Calculated properties

At the DD-r2SCANH with spin-orbit coupling level, monoclinic NaGaH₃ (P2₁/c) shows a theoretical E_g of 5.19 eV.
At the r2SCAN+D4 level, rhombohedral Sb₂Te₃ (orbitals: Sb Te) shows a theoretical minimum vertical gap of the isolated monolayer minus its band gap of 0.03 eV, a single-layer E_vac − E_VBM (E_vac − E_F for a metal) of 5.09 eV, a ΔE_vac across an isolated layer of 0.00 eV, a theoretical E_g(monolayer) − E_g(bulk) of 0.56 eV and a net magnetic moment per unit area of a freestanding monolayer of 0 μB per nm².